DFT results

formula  symmetry  theory  remark  E$_{mix}$ (ref. Pb$_{2}$ZrTiO$_{6}$ and Sn$_{2}$ZrTiO$_{6}$, both I4mm) [meV per atom]
SnPbZrTiO6  Imm2  GGA-PBEsol  doubtful: the cell and its end members may not have kept one structure  -1.132